First-principles data

## monoclinic gallium oxide, (S_O + H_i) complex, charge state +1, at the O site coordinated by 3 Ga at 1.84–1.94 Å
r2SCAN results
remark: such values missed their lab check, which had only other elements
initial-state ΔBE(Ga 2p) vs. defect-free crystal (single atom at r = 3.6 Å from defect center): 0.52 eV